Crystal; Space group; Method; Result
ZrTa2SiC2; P63mc, #186; DFT-PBEsol; "lowest zone-center optical phonon frequency (negative if imaginary) 58.28 cm^-1; ab-plane electron-phonon resistivity at 300 K 18.65 μΩ-cm; phonon-limited resistivity along the c axis at 300 K 22.37 μΩ-cm; e-ph coupling constant 0.467; electron mean free path at 300 K 7.136 nm"
SrCu2GeSi; I4mm; DFT-PBEsol; "ab-plane ρ × λ 14.04 10⁻¹⁶ Ω m²; ρλ along the c-axis 9.965 10⁻¹⁶ Ω m²; Voigt-Reuss-Hill Poisson ratio ν_VRH 0.252; speed of sound (longitudinal, polycrystalline) 5.140 km/s; transverse sound velocity vt of the polycrystalline aggregate 2.961 km/s; Debye temperature from elastic constants 378.0 K"